Simulation summary

compound & method & remark & 200 °C forward rate constant, log10(k/s⁻¹) & 300 °C forward rate constant, log10(k/s⁻¹) & 400 °C forward rate constant, log10(k/s⁻¹) & base-10 logarithm of the per-site reverse rate constant in s⁻¹ at 300 °C and unit coverages \\
\hline
formation of surface-bound EtCp and one O adatom from the adsorbed ring species cyclo[C(CH$_2$CH$_3$)CH(O)CHCHCH] on Rh(100) & harmonic transition-state theory on r2SCAN+rVV10//rev-vdW-DF2 & the same calculation in rev-vdW-DF2 missed its lab check on barriers & 5.9 & 7.2 & 8.1 & -1.9 \\